Computed values

Within r2SCAN+rVV10, initially unpassivated ruthenium (10-10) surface with sulfur adsorbed to an areal density of 2.2 atoms/nm² (periodic surface cell, 0.92 nm² in area) (remark: from a provisional projection; r2SCAN+rVV10's magnetism here may be an artefact) is found to have a pre-modification mean ICOHP of the Ru-Ru back bonds that survive, at surface Ru that becomes bonded to 1 added S of -1.60 eV and a post-modification mean ICOHP of surviving Ru-Ru back bonds at surface Ru bonded to 1 added S of -1.48 eV.